Computed values

monoclinic gallium(III) oxide, S at the O position, O site surrounded by 3 Ga atoms averaging 1.91 Å away, m<sub>tot</sub>(q = +3) = 1 μB, m<sub>tot</sub>(q = +2) = 0 μB; DFT (r2SCAN) (remark: one charge is never the lowest (negative U); one charge would lose its carrier to a band; from an extrapolated curve; such values missed their lab check); relaxation energy in charge state +3, from the equilibrium geometry of charge state +2: 0.89 eV; Huang–Rhys factor S for relaxation in charge state +3 from the geometry of charge state +2: 26
Sr/Nb co-doped tetragonal ZrO<sub>2</sub> (P42/nmc) with 3.12% Sr and 6.25% Nb on the cation sites, 0 GPa, Zr<sub>29</sub>Nb<sub>2</sub>SrO<sub>64</sub> quasirandom supercell, single configuration; DFT (r2SCAN) (remark: the same calculation in r2SCAN+rVV10 missed its lab check); ΔE relative to the polar Pca2_1 phase: 16.4 meV per formula unit
the aqueous cleavage of the In-O bond of InF2(H2O)-OIn(OH)2(H2O) (a cluster model of In2O3) by HF, 3 further explicit waters, etchant at 1 mol/L, a path on which the metal first binds the new group; r2SCAN-D4/SMD//B3LYP-D4 (remark: this method missed its lab check; includes the metal's uptake of water; the metal may hold too few waters; forms with a further bridge, which can be much lower, were left out); complexation free energy at 25 °C (reactant complex minus separated reactants): -96.6 kJ mol⁻¹; Gibbs free energy of the product complex relative to the separated reactants at 25 °C: -80.5 kJ mol⁻¹
hydroxylated wz-ZnO(0001) with 5.6 bridging OH per nm², etch step *Zn + *OH + HF(g) + NH3(g) → *Zn-F + H2O(g) + NH3(g) (HF turning OH into H2O, with NH3 as the proton's relay), 1.08 nm² supercell; r2SCAN+rVV10 (remark: not checked against measurements; a higher saddle may lie on the way; a lower path may exist; the polar slab has an unscreened field; the saddle covers only a later part of the step); activation energy E<sub>a</sub> referenced to the path's starting point: 0.02 eV; ΔE‡ measured from the separated reactants: -1.97 eV
amorphous Ga-Zn oxide (Ga:Zn = 1:1), Ga atom (bonded to 4 O; 1.98 Å from the defect) at an O vacancy (charge 0; the missing O was bonded to 2 Ga and 1 Zn; nearest metals Ga at 1.4 Å, Zn at 1.8 Å, Ga at 2.0 Å, Zn at 3.1 Å and Zn at 3.2 Å); LAK on r2SCAN geometries (remark: such values missed their lab check; a learned potential made the glass); nuclear quadrupole coupling constant C_Q of ⁷¹Ga: 29.5 MHz
bare Mo<sub>2</sub>N(001) in its β phase, ordered monolayer of the phosphonic acid C18H39O3P (R-PO(OH)2 → RPO3H* + ½ H2, R = octadecyl), packing density 3.69 molecules/nm², 2 per supercell; rev-vdW-DF2 (remark: not checked against measurements; r2SCAN+rVV10's magnetism here may be an artefact; the uncoated surface has a lower, rebuilt form; protons moved, so the layer isn't quite the equation's product); ΔE<sub>rxn</sub> per molecule (vs uncoated surface + gas, negative if favourable): -4.58 eV; reaction energy per unit area relative to the uncoated surface and gas-phase molecules (negative = favorable): -16.9 eV/nm²
NiSi<sub>2</sub> (nickel disilicide) in Fm-3m, cubic, Hf diffusion by exchange with a vacancy, occupying the Ni lattice site, associated with a missing Ni atom; DFT (r2SCAN) (remark: not checked against measurements; the host rearranges differently round the pair and the lone vacancy; in the lowest pair an atom of Si has filled the Ni vacancy and left its own site empty); vacancy–solute binding energy, positive for attraction: 1.62 eV
an O vacancy near the interface of amorphous Y2O3 on amorphous SiO2, 1.3 Å into the amorphous SiO2 from interface 1, at a site bonded to 2 Si + 1 Y; hybrid DFT (HSE06) (remark: one site in one model; a metastable level; includes a wider rearrangement of the stack; not converged with the cell's size; this method missed its lab check); +2/+1 trap level above the valence band edge of amorphous Y<sub>2</sub>O<sub>3</sub>: 2.82 eV; E<sub>CBM</sub>(a-Y<sub>2</sub>O<sub>3</sub>) − ε(+2/+1): 2.33 eV; +2/+1 trap level above the valence band edge of amorphous SiO<sub>2</sub>: 4.24 eV; E<sub>CBM</sub>(a-SiO<sub>2</sub>) − ε(+2/+1): 3.23 eV; +1/0 trap level above the valence band edge of amorphous Y<sub>2</sub>O<sub>3</sub>: 1.79 eV; E<sub>CBM</sub>(a-Y<sub>2</sub>O<sub>3</sub>) − ε(+1/0): 3.36 eV
β-silicon carbide, Pt at the Si position, 3C polytype, charge 0, spin 1, about Cs symmetry, nucleus: Pt with 4 C at 2.04 to 2.05 Å, part of the defect and with the most spin; hybrid DFT (HSE06) (remark: the ground state is unsure); ∫(ρ↑ − ρ↓) dV over the atom's Voronoi cell: 0.597 electrons; N<sub>s</sub>↑ − N<sub>s</sub>↓ in the atom's PAW sphere: -0.003 electrons; integrated p spin density inside the atomic PAW sphere: 0.057 electrons; integrated d spin density inside the atomic PAW sphere: 0.362 electrons
monoclinic HfO2(010) between TiN(001) electrodes, Ti atom (bonded to 5 N at 1.97 to 2.12 Å and 1 F at 2.37 Å; bonded to the added F; 2.2 Å into the electrode from the electrode's outer plane) at interstitial F (2.3 Å into the electrode from the electrode's outer plane) in a stack; PBEsol ΔSCF on r2SCAN geometries (remark: atoms' shifts narrowly missed their lab check; one small model of the interface; the stack has a lower, rebuilt form; includes a wider rearrangement of the stack; atoms move off their sites); Ti 2p binding energy shift with respect to the same atom without the defect: -0.16 eV; Ti 2p core-level shift in the initial-state approximation, with respect to the same atom in the absence of the defect: -0.25 eV; ΔE<sub>B</sub>^final(Ti 2p), screening term only, vs. the same atom without the defect: 0.09 eV
dissociation of Ru(CO)<sub>5</sub>* into Ru(CO)<sub>4</sub>* and CO* on the Ru(0001) surface precovered with CO at 7.5 nm⁻², 1.59 nm² surface supercell; optB88-vdW//rev-vdW-DF2 (remark: the same calculation in rev-vdW-DF2 missed its lab check on clean surfaces' barriers; the saddle has no imaginary mode on a rigid slab); transition-state energy referenced to the vapor-phase reactant: -3.04 eV; E<sub>TS</sub>(covered) − E<sub>TS</sub>(clean), both relative to the gas phase: 1.27 eV
amorphous In-Ga-Zn oxide (In:Ga:Zn = 3:2:1), O atom (neighbours Ga at 1.90 Å (which has 5 O), Zn at 1.97 Å (4 O), In at 2.19 Å (6 O), In at 2.23 Å (6 O)), defect-free, quenched sample 8, 1 eV broadening, energy scale calibrated to ZnO's measured peak; LAK with a full core hole on r2SCAN geometries (remark: not checked against measurements; a learned potential made the glass); O K-edge absorption cross section at the 1st of 3 peaks: 1.42 Mb; absolute height of the 2nd of 3 peaks in the oxygen K-edge absorption spectrum: 0.79 Mb; maximum cross-section of the 3rd of 3 peaks in the O K-edge absorption spectrum: 0.63 Mb
InP (indium phosphide), Mo at the In position, net magnetization 2 μB (q = +1), 1 μB (q = 0); HSE06 + one-dimensional multiphonon theory (remark: other routes probably dominate; such values missed their lab check badly, and real capture can be far faster); electron trapping cross-section at room temperature, direct multiphonon mechanism, trap charge +1 before capture: 7.2e-21 cm²; electron trapping cross-section at 150 K, direct multiphonon mechanism, trap charge +1 before capture: 3.4e-21 cm²; electron trapping cross-section at 450 K, direct multiphonon mechanism, trap charge +1 before capture: 1.1e-20 cm²; electron capture coefficient C<sub>n</sub> at room temperature by direct multiphonon capture, initial charge state +1: 2.9e-13 cm³/s; local Arrhenius activation energy of the electron-capture cross-section σ<sub>n</sub> at about 300 K, trap charge +1 before capture: 0.03 eV
gas-phase silylation Ir(cod)Cp + SiH4 → Ir(SiH3)(cod) + CpH, cod: 1,5-cyclooctadiene; ωB97X-D3(BJ); reaction entropy change ΔS at 298 K and a pressure of 1 bar: 52.0 J/(mol K); ΔZPE_rxn: 2.0 kJ mol⁻¹
clean C54-TiSi<sub>2</sub>(001) slab, surface Ti atom (bonded to H and 7 Si, and to Si of the adsorbate; 0.1 Å above the adsorbate-free surface's top heavy atom) beside intact adsorbed SiH3Cl, areal coverage of 0.64 per square nanometer; r2SCAN on r2SCAN+rVV10 geometries (remark: the thin slab distorts; the surface is metastable, as it has a lower form; at best metastable, as a reacted form is lower); ground-state partial charge on Ti from Bader analysis: 1.30 e; final-state Bader charge of Ti, including the core-hole charge: 0.90 e
a shorted capacitor of polar (Pca21) ZrO2 (111) between Ru(0001) electrodes, 6 cation planes thick, hcp Ru strained to fit the film, abrupt single-domain model, polarization counted from cubic fluorite, with 1 O removed for each outermost cation at its top interface; TASK on r2SCAN+rVV10 geometries (remark: not checked against measurements); polarisation-induced change in mean electron barrier Δφ<sub>n</sub> (both interfaces, up state minus down state): -0.31 eV
α-cristobalite SiO2(101) with 4.9 single silanols per nm², band of the O-H stretch of weakly hydrogen-bonded OH bonded to Si (the higher in wavenumber of 2 such; 2 modes per cell) at the reacting site before the step O-H* + GaMe3 → O-GaMe2* + CH4, 1.6 nm² cell; rev-vdW-DF2; average bond length for the stretching mode: 0.976 angstrom
(110)-oriented molybdenum with 3.6 × 10¹⁴ sulfur atoms/cm² added to its bare surface, recoil ejection of Mo from the surface, outward normal recoil of Mo (10 Mo-Mo, 1 Mo-S surface bonds, depth 1.68 Å below the top atom), cell area 0.84 nm², 0 K; DFT (r2SCAN) (remark: this method missed its lab check on differences between elements' cohesive energies); rigid dissociation energy for loss of neutral Mo (no atoms relaxed): 7.43 eV
Zn-substituted wurtzite BeO (41.7% cation-site substitution), zero pressure, single Be<sub>28</sub>Zn<sub>20</sub>O<sub>48</sub> SQS realization, lowest switching path found with all atoms free to move independently, 48 f.u.; HSE06 on r2SCAN+rVV10 geometries; theoretical energy gap (at the transition state): 4.51 eV
TS of the protolysis CrO<sub>2</sub>Cl<sub>2</sub>(g) + CH<sub>3</sub>OH(g) → CrO<sub>2</sub>(CH<sub>3</sub>O)Cl(g) + HCl(g), on the singlet potential energy surface; ωB97X-D3(BJ); distance between the Cr and Cl atoms of the bond being broken: 2.75 angstrom; Mayer bond order for the Cr-Cl bond being cleaved: 0.47; distance between the H and O atoms of the bond being broken: 1.20 angstrom; Mayer bond order for the H-O bond being cleaved: 0.41; Cr···O separation in the nascent bond: 1.88 angstrom; Mayer bond order of the developing chromium–oxygen bond: 0.66
ordered Ga<sub>0.25</sub>Al<sub>0.75</sub>P in P-43m, cubic, Re at the Al position, ordered alloy, at the chemical-potential limit that minimizes the defect formation energy, μ_Re = -0.13 eV and μ_Al = -0.83 eV referenced to the elements; r2SCAN with HSE06 band edges (remark: not checked against measurements); formation energy (E<sub>F</sub> = E<sub>g</sub>/2): 2.61 eV
amorphous Ga-Zn-O with Ga:Zn = 5:1, Ga atom (bonded to 4 O; 2.86 Å from the defect) at interstitial H (charge +1; as a hydroxyl; nearest metals Ga at 2.4 Å, Zn at 2.5 Å, Zn at 2.5 Å, Ga at 2.6 Å and Ga at 2.8 Å); DFT (r2SCAN) (remark: not checked against measurements; a learned potential made the glass; without the cell's charged background, about 0.2 eV higher per unit of positive charge; with the core hole its sign may differ); initial-state ΔBE(Ga 1s) vs. the Ga mean in the defect-free film: 0.26 eV; initial-state contribution to the Ga 1s binding energy shift, referenced to the same atom with no defect present: 0.18 eV
amorphous In-Zn-O with In:Zn = 2:1, Zn atom (neighbours O at 1.91, 1.92, 1.93 and 2.16 Å; nearest metal Zn at 2.71 Å; 2.91 Å from the defect) at an O vacancy (charge +2; the missing O was bonded to 3 In and 1 Zn; nearest metals In at 2.3 Å, In at 2.5 Å, In at 2.6 Å, In at 2.8 Å and Zn at 2.9 Å); DFT (r2SCAN) (remark: not checked against measurements; a learned potential made the glass; includes a lasting rearrangement of the glass; without the cell's charged background, about 0.2 eV higher per unit of positive charge; with the core hole its sign may differ); initial-state ΔBE(Zn 1s) vs. the Zn mean in the defect-free film: 0.18 eV; initial-state contribution to the Zn 1s binding energy shift, referenced to the same atom with no defect present: -0.44 eV
α-Al2O3 in R-3c, Ca on Al's site next to interstitial Cu, charge +2, spin 1, about C1 symmetry; r2SCAN on HSE06 geometries; integrated spin density summed over all Al sites: -0.01 electrons; integrated spin density summed over all Ca sites: 0.00 electrons; integrated spin density summed over all Cu sites: 0.95 electrons; integrated spin density summed over all O sites: 1.06 electrons
InGaZnO<sub>4</sub> (IGZO) in P2/m, monoclinic, Hf–Li complex (Hf<sub>In</sub>–Li<sub>Zn</sub>), Ga and Zn ordered in rows, charge +1, spin 1/2, on the In site with 6 O at a mean 2.19 Å, about C1 symmetry, nucleus: In with 6 O at 2.16 to 2.23 Å, 4.63 Å from the atom with the most spin; DD-PBE0 on HSE06 geometries (remark: the isotropic part lacks core polarization); A<sub>iso</sub>(¹¹⁵In): -12.2 MHz; ¹¹⁵In anisotropic HF coupling A<sub>aniso</sub> (A∥ = A<sub>iso</sub> + 2A_aniso): 0.47 MHz
GaSb (gallium antimonide) in F-43m, cubic, struck Sb lattice atom, 144-atom simulation box at 0 K, individual trajectory at recoil energy 17.2 eV, 4 bonded Ga neighbours, impulse along [-0.08 -1 -0.75] at 33° to the direction towards one of them, Sb atom 4.3 Å forward along the recoil axis and 0.7 Å off it; DFT (r2SCAN) (remark: not checked against measurements); trajectory's peak potential energy above that of the defect-free crystal: 13.60 eV
amorphous Ga-Zn-O with Ga:Zn = 1:2, Zn atom (bonded to 5 O; 3.91 Å from the defect) at an O vacancy holding two H (charge +2; as one H on metal and a hydroxyl; the missing O was bonded to 1 Ga and 3 Zn; nearest metals Ga at 1.7 Å, Zn at 2.3 Å, Zn at 2.8 Å, Zn at 3.0 Å and Zn at 3.4 Å); DFT (r2SCAN) (remark: not checked against measurements; a learned potential made the glass; without the cell's charged background, about 0.2 eV higher per unit of positive charge; with the core hole its sign may differ); initial-state ΔBE(Zn 1s) vs. the Zn mean in the defect-free film: -0.05 eV; initial-state contribution to the Zn 1s binding energy shift, referenced to the same atom with no defect present: -0.03 eV
cubic boron nitride, Si–vacancy complex (Si<sub>B</sub>–v<sub>B</sub>), charge +1, spin 3/2, about Cs symmetry, nucleus: B with 4 N at 1.53 to 1.58 Å, 3.1 Å from the atom with the most spin, mean of 4 alike; r2SCAN on HSE06 geometries (remark: in a test radical the isotropic part was over 25% off the all-electron value); ¹¹B Fermi contact term A<sub>iso</sub>: -7.81 MHz; b(¹¹B) (A∥ = a + 2b): 1.01 MHz
clean diamond(100)-(2×1) surface with symmetric dimers, Cl atom (in CH2AlCl; bonded to Al) of reacted AlMe2Cl (split into CH2AlCl (on C), CH3 (on C) and H (on C)), areal coverage of 0.99 per square nanometer; HSE06 ΔSCF on r2SCAN+rVV10 geometries (remark: not checked against measurements; other products may be lower); E<sub>B</sub>(Cl 2p3/2) minus E<sub>B</sub> of Cl bonded to Al in gaseous AlMe2Cl: -0.08 eV
amorphous oxide with a metal composition of In:Ga:Zn = 5:1:3, Zn atom (bonded to 5 O; 2.49 Å from the defect) at interstitial H (charge +1; as a hydroxyl; nearest metals Zn at 2.4 Å, Zn at 2.5 Å, Zn at 2.5 Å, In at 2.6 Å and In at 2.7 Å); DFT (r2SCAN) (remark: not checked against measurements; a learned potential made the glass; the structure isn't a minimum in HSE06; includes a lasting rearrangement of the glass; without the cell's charged background, about 0.2 eV higher per unit of positive charge; with the core hole its sign may differ); initial-state ΔBE(Zn 1s) vs. the Zn mean in the defect-free film: 0.12 eV; initial-state contribution to the Zn 1s binding energy shift, referenced to the same atom with no defect present: 0.14 eV
Al at the Σ9 (114)[1-10] symmetric tilt boundary in body-centred cubic W, W-site substitution, solute areal density 1.17 nm⁻²; DFT (r2SCAN); minimum Al-W distance: 2.60 angstrom; Bader charge of the Al solute: 1.60 e; change in grain boundary normal expansion with respect to the clean boundary: -0.05 angstrom
otherwise unpassivated GaN(10-10) surface, reaction In(CH3)2* + H* → InCH3* + CH4(g) (elimination from an adsorbed fragment; the group's CH3 leaves with the other site's H) at two bonded surface atoms (Ga-H and N-In(CH3)2), surface cell area 1.32 nm²; r2SCAN+rVV10 (remark: not checked against measurements; the surface rearranged as it relaxed); reaction energy to the separated products: 0.56 eV; energy of reaction to the adsorbed products (desorption not included): 0.27 eV; desorption energy of the gas-phase product: 0.29 eV